HSE06 on r2SCAN geometries gives an O atom (neighbours Ga at 1.84 Å (which has 4 O), In at 2.17 Å (6 O), In at 2.21 Å (4 O); 2.61 Å from the defect) at an O vacancy (charge +1; the missing O was bonded to 3 In and 1 Ga; nearest metals In at 2.0 Å, In at 2.1 Å, In at 2.4 Å, Ga at 2.4 Å and Ga at 2.9 Å) in glassy InGaZnO4 (remark: a learned potential made the glass; this form is never the stable one in HSE06) a s-channel spin population in the atom's projector augmented-wave sphere of 0.007 electrons and a p-electron spin moment of the atom within its PAW sphere of 0.050 electrons.